We ran HSE06 on the (010) surface of Cs4PtO4 (C2/m) (13.2 Å film) (remark: doubtful) and found that its EA is 3.70 eV.

We ran MS2 on Pb₃Sn₃SeTe₅ (110) (P2/m) (slab thickness = 11.6 Å) and found that its EA is 4.15 eV.

We ran LDA on a 2D slab of Li₂SeI₆ (R-3) (1 monolayer) and found that its EA is 4.72 eV.

When the (010) surface of ZrGeO4 (P21/c) (4.7 Å film) is calculated with HSE06, the EA is 4.03 eV.

When the (10-10) surface of CdZn2Se3 (P31m) (6.1 Å film) is calculated with r²SCAN, the EA is 3.61 eV.

We ran SG4 on FrICl₂ (11-20) (R-3m) (slab thickness = 9.5 Å) and found that its EA is 3.46 eV.

When Pb₂CdTe₃ (11-20) (P-3m1) (slab thickness = 11.1 Å) is calculated with r2SCAN+rVV10, the EA is 4.03 eV.

We ran HISS+SOC on a (110) film of Al2PAs (about 8 Å thick) and found that its EA is 4.16 eV.

When FrKI₂ (11-20) (R-3m) (slab thickness = 13.0 Å) is calculated with mBEEF, the EA is 1.66 eV.

When Ga₂PSb (010) (Cm) (slab thickness = 6.1 Å) is calculated with r²SCAN, the EA is 4.78 eV.

We ran r2SCAN+rVV10 on a neutral Ca-site vacancy in a sheet of Ca₂PbBr₆ (simulation box of 27 atoms) and found that its EA is 6.64 eV.

When CsRb₄I₅ (11-20) (R-3m) (slab thickness = 10.4 Å) is calculated with LDA, the EA is 2.24 eV.

When CaAl₂Te₄ (100) (P4/nbm) (slab thickness = 4.0 Å) is calculated with GAM, the EA is 3.54 eV.

We ran vdW-DF2 on a 2D slab of GeBiGaTe₄ (C2/m) (2-layer slab) and found that its EA is 5.29 eV.

When K₂CaBr₄ (100) (C2/m) (slab thickness = 6.1 Å) is calculated with LDA, the EA is 1.96 eV.

When the (100) surface of La5PAs4 (Immm) (4.3 Å film) is calculated with HSE03+SOC (remark: doubtful: this k-mesh is coarse for a metal), the EA is 2.36 eV.

When Cd₂Zn₃S₄Se (100) (Imm2) (slab thickness = 7.9 Å) is calculated with GGA-PBEsol, the EA is 4.01 eV.

We ran HISS on the (100) surface of CdHg4Te5 (Imm2) (9.2 Å film) (remark: doubtful: the cells may differ in a second way, such as a distortion that only some of them made, so their differences needn't come from the stated change) and found that its EA is 3.99 eV.

When a 2D slab of Sb₆SSe₃Te₅ (Cm) (2-layer slab) is calculated with rVV10 (remark: doubtful), the EA is 4.78 eV.

We ran SCAN+rVV10 on KN₃ (11-20) (R-3m) (slab thickness = 6.2 Å) and found that its EA is 0.67 eV.

We ran mTASK on a 2D slab of SbSeCl (C2/m) (4-layer slab) and found that its EA is 4.19 eV.

We ran GGA-PBEsol on the (10-10) surface of CdGa2HfO6 (P-3m1) (8.9 Å film) and found that its EA is 4.37 eV.

When stannite Cu₂CdGeS₄ (100) (slab thickness = 10.9 Å) is calculated with GGA-PBEsol, the EA is 5.04 eV.

We ran mTASK on the (100) surface of YSc2N3 (P21/m) (11.3 Å film) and found that its EA is 0.53 eV.

When Sr₂YTaO₆ (010) (P2₁/c) (slab thickness = 8.8 Å) is calculated with r²SCAN, the EA is 1.80 eV.

We ran HSE06 on Ga₅AlN₃As₃ (10-10) (P31m) (slab thickness = 10.7 Å) and found that its EA is 4.17 eV.

When Hg₃ZnS₄ (010) (Cm) (slab thickness = 10.1 Å) is calculated with GGA-PBEsol, the EA is 4.80 eV.

We ran GGA-PBEsol on Tl₄InI₅ (010) (Immm) (slab thickness = 13.7 Å) and found that its EA is 2.98 eV.

When RbKCdO₂ (100) (I4mm) (slab thickness = 8.0 Å) is calculated with GGA-PBEsol, the EA is 1.57 eV.

When ZnO (100) (Pbca) (slab thickness = 8.2 Å) is calculated with HSEsol, the EA is 3.70 eV. As measured, ZnO (P63mc) has an electron affinity of 4.3 eV (n-type).

We ran rMS-RPBEl on the (010) face of pucherite (BiVO₄) (slab thickness = 5.9 Å) and found that its EA is 4.33 eV.

We ran GGA-PBEsol on Mg₂Sc₂MnS₆ (110) (C2/m) (slab thickness = 5.2 Å) and found that its EA is 4.05 eV.